Simulation summary

formula; space group; functional; formation energy [eV/atom]
CsLuCdTe3; Cmcm, orthorhombic; r2SCAN+rVV10; -1.24